Computed values

When LaYHfSe5 in P21/m is calculated with r2SCAN+rVV10, the computed energy band gap is 0.5 eV.

We ran r2SCANh on silver gallate in I-42d and found that its computed energy band gap is 1.3 eV. As measured, AgGaO2 (α, R-3m) has a band gap of 2.4 eV.

When Li3As in P63/mmc is calculated with G0W0 with spin-orbit coupling, the computed energy band gap is 1.7 eV.

We ran HSE06 on LaYSc2O6 in Pmc21 and found that its computed energy band gap is 6.0 eV.

We ran r²SCAN on YNiPt in Imma and found that its computed energy band gap is 0.0 eV.

We ran HSE06 on ScMoO4F in P4/nmm and found that its computed energy band gap is 4.7 eV.

When BeB2O4 in P-1 is calculated with HSE06, the computed energy band gap is 9.4 eV.

We ran HSE06 on Cs40Na10CrAg9Bi20 in P-1 and found that its computed energy band gap is 0.7 eV.

We ran r²SCAN on ScNi2B in Pnma and found that its computed energy band gap is 0.0 eV.

When Ru2VO7 in Pnma is calculated with r2SCAN+rVV10, the computed energy band gap is 0.0 eV.

We ran r2SCAN+U on Li2Zn6FeAlO8(CO3)2 in Pc and found that its computed energy band gap is 1.9 eV.

We ran r2SCAN+rVV10 on Be4SnS4 in I4/m and found that its computed energy band gap is 0.0 eV.

We ran r2SCAN+U on Ni3NbO6 in C2 and found that its computed energy band gap is 1.3 eV.

We ran HSE06 on VSi2O6 in C2/c and found that its computed energy band gap is 3.0 eV.

When Pb3O2 in Pbcm is calculated with r2SCAN+rVV10, the computed energy band gap is 0.0 eV.

We ran r²SCAN on CuZr2N3 in Pnma and found that its computed energy band gap is 0.3 eV.